{"compound": "amorphous SiO2 with 4.1 OH per 100 Å² of surface", "system": "(2,4-dimethylpentadienyl)(ethylcyclopentadienyl)ruthenium adsorbed on a full inhibitor layer of trimethoxy(propyl)silane (bound by Si(nPr)(OMe)3 + H* → SiC5H13O2* + CH4O; 2.8 per nm²), lateral cell area 1.45 nm², under 10 Pa of gas", "method": "transition-state theory on HSE06-D3(BJ)//r²SCAN+rVV10", "remark": "not checked against measurements; one patch of a glass that a learned potential made; the slab has a lower form; with estimated vibrations", "log10(θ) at adsorption-desorption equilibrium for the intact molecule, 250 °C, reactions ignored": -9.4}